Calculated properties

When Sn2PtBa [R-3m] is calculated with r2SCAN, the permittivity at 633 nm (ε1) is 0.74 and the permittivity at 633 nm (ε2) is 9.3.